Computed values

r²SCAN with semicore states run on low-density a-InGaZnO₄ (ρ = 5.24 g/cm³), O atom (bonded to 1 In, 1 Ga and 1 Zn at 1.83 to 2.10 Å), sample 1, generated by quenching, no defect introduced (remark: such values missed their lab check; a learned potential made the glass) finished: C_Q(¹⁷O) = 5.51 MHz